First-principles data

| Formula | Space group | System | Method | Remark | Surface formation energy [J/m²] |
|---|---|---|---|---|---|
| (132)-oriented Al₄GaAs₅ surface | I4̄, No. 82 | - | r2SCAN | - | 0.83 |
| (001)-oriented Pt₄TaHf surface | Amm2, No. 38 | - | r2SCAN | - | 1.79 |
| (108)-oriented AlOs₄Si₃ surface | P4/mmm, No. 123 | - | PBEsol | - | 2.27 |
| (221̄)-oriented SnInAg₅ surface | C2/c, No. 15 | - | r2SCAN | - | 0.80 |
| (201̄)-oriented Al₃Te₅ surface | P2₁/c, No. 14 | - | r2SCAN | - | 0.31 |
| (011)-oriented Bi₂Pb₃Te₆ surface | Fddd, No. 70 | - | r2SCAN+rVV10 | - | 0.35 |
| PbLa2Te4 | I-42d | (100) surface, another cut | r2SCAN+rVV10 | may be polar | 0.63 |
| (101)-oriented GaAu₂Rb surface | Pmna, No. 53 | - | r2SCAN | - | 0.34 |
| (111)-oriented Sn₄AlInNa₂ surface | P2₁, No. 4 | - | r2SCAN+rVV10 | - | 0.69 |
| (131)-oriented NiYbSi₂ surface | Cmcm, No. 63 | NSP calculation | r2SCAN | - | 1.41 |
| BaCa3Se4 | R-3m | (01-18) surface | r2SCAN+rVV10 | - | 0.49 |
| (103)-oriented Be₂SiTe₄ surface | I4̄, No. 82 | - | r2SCAN+rVV10 | may be polar | 0.59 |
| (001)-oriented Sr₂GeI₂ surface | C2/m, No. 12 | - | r2SCAN | - | 0.25 |
| MnFeNi2B4 | Imm2 | (110) surface | r2SCAN | - | 2.03 |
| Rb3Au3Zn4 | P-3m1 | (0001) surface | r2SCAN | - | 0.29 |
| (111)-oriented spinel Co₂ZnS₄ surface | - | NSP calculation | r2SCAN | - | 1.19 |
| (101)-oriented Ir₂PrSi₂ surface | Pnma, No. 62 | - | r2SCAN | - | 1.50 |
| (010)-oriented In₃KCl₆ surface | Pmc2₁, No. 26 | - | r2SCAN+rVV10 | perhaps lowered by a distortion | 0.12 |
| Ba3Ti3O6(BO3)2 | P-62m | (21-31) surface | r2SCAN | - | 1.11 |
| (001)-oriented Pt₈Y₈O₂₇ surface | Cm, No. 8 | - | r2SCAN | may be polar | 1.49 |
| CaPtO3 | Cmcm | (010) surface | r2SCAN | - | 1.66 |
| (105)-oriented RhFe₂ surface | I4/mmm, No. 139 | - | r2SCAN | - | 2.57 |
| (001)-oriented Pb₄AsP₃ surface | P1̄, No. 2 | - | r2SCAN+rVV10 | - | 0.19 |
| (100)-oriented Fe₂SrO₄ surface | P2₁, No. 4 | - | r2SCAN | - | 1.02 |
| K2InGaSn4 | P212121 | (013) surface | r2SCAN+rVV10 | perhaps lowered by a distortion | 0.61 |
| MoIr2 | Pmmn | (031) surface | r2SCAN | - | 2.88 |
| BaCaHg4 | P6/mmm | (10-13) surface | r2SCAN | - | 0.60 |
| Ni2InO4 | Fd-3m | (100) surface | r2SCAN | - | 1.26 |
| KBa3AgHgBi2 | Pmm2 | (010) surface | r2SCAN+rVV10 | - | 0.52 |
| (031)-oriented Ga₆Cu₆Zr surface | Immm, No. 71 | - | r2SCAN | - | 1.47 |
| (101̄1)-oriented NiAs-type MnTe surface | - | - | r2SCAN+rVV10 | - | 0.65 |
| (112̄1)-oriented SnAuNi₂Sc₃Sb₂ surface | P3m1, No. 156 | NSP calculation | r2SCAN | - | 1.46 |